We ran r2SCAN+U shifted to the HSE06 gap on barium titanium oxide (BaTi8O16) (space group #82) and found that its refractive index at 589 nm (across c) is 2.07 and its refractive index at 589 nm (along c) is 1.90. When NbSe2Br2 (space group #12) is calculated with r2SCAN+rVV10 shifted to the HSE06 gap, the refractive index at 589 nm (at 41° from c) is 2.62, the refractive index at 589 nm (along b) is 2.96 and the refractive index at 589 nm (at 19° from a) is 2.98. We ran r2SCAN shifted to the HSE06 gap on lithium lanthanum neptunium oxide (LiLaNp2O8) (space group #65) and found that its refractive index at 589 nm (along a) is 2.18, its refractive index at 589 nm (along b) is 1.92 and its refractive index at 589 nm (along c) is 2.28. When C20H32O2Si4 (space group P-1) is calculated with r2SCAN+rVV10 shifted to the HSE06 gap, the refractive index at 589 nm (at 20° from b) is 1.57, the refractive index at 589 nm (nearly perpendicular to the bc plane) is 1.75 and the refractive index at 589 nm (at 12° from c) is 1.80. We ran r2SCAN+U shifted to the HSE06 gap on Mn2Si4O11 (space group #2) and found that its refractive index at 589 nm (at 24° from b) is 1.65, its refractive index at 589 nm (at 45° from a) is 1.81 and its refractive index at 589 nm (at 10° from c) is 1.87. When CsCdZnCl5 (space group C2/c) is calculated with r2SCAN+rVV10 shifted to the HSE06 gap, the refractive index at 589 nm (at 6° from a) is 1.74, the refractive index at 589 nm (along b) is 1.76 and the refractive index at 589 nm (nearly perpendicular to the ab plane) is 1.77. We ran r2SCAN shifted to the HSE06 gap on hafnium titanium nickel antimonide (HfTi2Ni4Sb4) (space group #121) and found that its refractive index at 589 nm (across c) is 5.11 and its refractive index at 589 nm (along c) is 4.80. When yttrium bismuth ruthenium oxide (Y2BiRuO8) (space group #65) is calculated with r2SCAN shifted to the HSE06 gap, the refractive index at 589 nm (along a) is 2.76, the refractive index at 589 nm (along b) is 2.29 and the refractive index at 589 nm (along c) is 3.36.